crystal; space group; theory; calculated band-gap energy [eV]
C5 Ge1 Sn6; R3; HSE06@PBE; 0.78